First-principles data

According to optB88-vdW//r2SCAN+rVV10, the reaction PhPO3H2 → C6H6O3P* + H* (by O-H scission, opening one of the surface's Si-O bonds; PhPO3H2 = phenylphosphonic acid) on amorphous SiO2 with 4.1 OH/nm² (1.45 nm² supercell) (remark: r2SCAN+rVV10 missed its lab check on barriers; one patch of a glass that a learned potential made; the slab has a lower form) has an activation barrier (from the adsorbed state) of 1.44 eV and a transition-state energy (relative to the separated reactants) of -0.45 eV.

At the HSE06-D3(BJ)//r2SCAN+rVV10 level, the reaction SiH2Br2(g) → SiH2Br* + Br* (dissociative adsorption) at the two atoms of one dimer (bare Si and bare Si) on otherwise saturated H/Si(001)-(2×1) surface (2.36 nm² supercell) (remark: r2SCAN+rVV10 missed its lab check on barriers) shows an activation barrier (from the adsorbed state) of -0.01 eV, a transition-state energy (relative to the separated reactants) of -0.68 eV, a reverse barrier of 2.13 eV and an overall barrier (largest rise from any state to a later one) of 0.00 eV.

According to rev-vdW-DF2//r2SCAN+rVV10, the reaction SiH2Cl* → SiHCl* + H* (decomposition of an adsorbed fragment; the group's H moves to a surface Si atom that is three or more bonds from its site, and its Si atom bonds to a surface Ge atom that is two bonds from its site) at the two atoms of one dimer (Si-SiH2Cl and Si-Cl) on otherwise clean Si(001)-2×1 with one Ge atom in the nearest like top site not bonded to the site (2.36 nm² surface cell) (remark: r2SCAN+rVV10 missed its lab check on barriers; a bare dimer is flat rather than buckled in some state; a spin crossing wasn't calculated; a structure isn't fully relaxed) has an activation barrier of 0.98 eV and a reverse barrier of 1.10 eV.

At the ωB97M-V//r2SCAN+rVV10 level, the reaction N-H* + Mo(NtBu)2(NMe2)2 → N-Mo(NtBu)2(NMe2)* + HNMe2 (Mo(NtBu)2(NMe2)2 = bis(tert-butylimido)bis(dimethylamido)molybdenum) at a full inhibitor layer of acetylacetone (enol) (bound by Hacac + NH2* → C5H7O2* + NH3; 3.4 per nm²), less one molecule per cell, on a-Si3N4 with 4.3 NH2/nm² and 4.3 NH/nm² (1.16 nm² supercell) (remark: not checked against measurements; crowded by its periodic images; from a constrained structure, not a true saddle; its edge-sharing tetrahedra may be unusually reactive; one patch of a glass that a learned potential made; the slab has a lower form) shows an activation barrier (from the adsorbed state) of 3.29 eV.